First-principles data

With DFT-LDA, we obtain for the (100) surface of Pd8Cu3 (C2/m) (8.3 Å film) a calculated band-gap energy of 0.00 eV.
With PBEsol+DMFT, we obtain for the (111) surface of L12 MnPd3 (Pm-3m) (8.9 Å film) a calculated band-gap energy of 0.00 eV.
With GGA-PBEsol, we obtain for the (11-20) surface plane of intermetallic Ni2Cu4Al (R3m, rhombohedral) (6.4 Å thick film) a calculated band-gap energy of 0.00 eV.
Calculations on the (110) surface of Fr2ScAgCl6 (Fm-3m) (11.0 Å film) with GGA-PBEsol yield a calculated band-gap energy of 3.04 eV.
With GW (G₀W₀@r2SCAN), we obtain for Ca4Pb6As6O24BrCl (P-3, trigonal) a calculated band-gap energy of 5.09 eV.
Calculations on the indium gallium selenide In3GaSe4 (Cm, monoclinic) with HISS+SOC yield a calculated band-gap energy of 1.53 eV.
Calculations on the magnesium cadmium sulfide MgCd4S5 (I-4m2, tetragonal) with PBEsol+D3(BJ) yield a calculated band-gap energy of 1.29 eV.
With HSE06 hybrid DFT, we obtain for a (10-10) film of rubidium lithium chromium iodide Rb2LiCrI6 (slab thickness of about 14 Å, surface indexed in the ordered cell) a calculated band-gap energy of 2.06 eV.